Computed values

## a-InGaZnO (In:Ga:Zn = 1:1:4) with one O atom replaced by F, replacing O that was bonded to Zn at 1.99, 2.03, 2.04 and 2.09 Å, Fermi energy at the conduction band edge, with respect to ½F2 and ½O2
r²SCAN results
remark: a learned potential made the glass; not checked against measurements; one site in one model
formation energy at charge +1: -1.06 eV

## CH3CHC on Mo(321)
r2SCAN+rVV10//rev-vdW-DF2 results
remark: the same calculation in rev-vdW-DF2 missed its lab check
formation energy (reference species: CH4(g), H2(g)): 1.70 eV

## CH3C(O)CO on Cu(111)
rev-vdW-DF2 results
remark: this method missed its lab check
E_form (ref. CH4(g), H2O(g), H2(g)): 4.60 eV

## CH3N(CH2)CH2(ads) on RhAl(110) with Al/Rh termination
rev-vdW-DF2 results
remark: this method missed its lab check
E_form (ref. CH4(g), NH3(g), H2(g)): 2.52 eV

## interstitial H atom near the interface of Al2O3 with Al0.25Ga0.75N(0001), 5.0 Å into the amorphous Al2O3 from interface 1, the Ga face, (0001), of Al0.25Ga0.75N against Al2O3, bonded to 1 O at charge +1, bonded to 2 Al at charge -1, Fermi level at the VBM of Al0.25Ga0.75N, against H2 molecules
r²SCAN results
remark: one site in one model; the H stays a proton, with its electrons on the stack's own atoms; not checked against measurements
formation energy of the defect with charge q = 0: 2.19 eV

## F on O's site in amorphous In-Ga-Zn oxide (In:Ga:Zn = 10:1:1), at an O site originally bonded to Ga at 1.87 Å, In at 2.19 Å, In at 2.31 Å, Fermi level at the conduction band minimum, against ½F2 and ½O2
HSE results
remark: a learned potential made the glass; not checked against measurements; one site in one model; includes a lasting rearrangement of the glass
formation energy at charge -1: 1.49 eV

## Al(CH3)F on Rh(211)
r2SCAN+rVV10//rev-vdW-DF2 results
remark: the same calculation in rev-vdW-DF2 missed its lab check; some starts fell apart, so it may be short-lived; the slab's lower magnetic state isn't used
formation energy ΔEf with respect to solid aluminum and gaseous CH4, HF and H2: -3.05 eV

## O_i in a-Ga-Zn-O (Ga:Zn = 5:1), at a site where it rests at charge 0 as a peroxide ion, with O bonded to Ga at 1.87 Å, and O bonded to Ga at 1.87 Å, Ga at 2.11 Å, Fermi level at the conduction band minimum, against ½O2
HISS results
remark: a learned potential made the glass; not checked against measurements, and a related check on crystals missed; a single hole may be bound too weakly; one site in one model; includes a lasting rearrangement of the glass
formation energy at charge -1: -0.52 eV